DFT-LDA run on BaPdZnIn in No. 160 (remark: without LO-TO splitting) finished: highest Γ-point phonon frequency = 194 cm^-1
DFT-LDA run on Ti₅Ru₃ in No. 123 finished: E_f = -0.6 eV/atom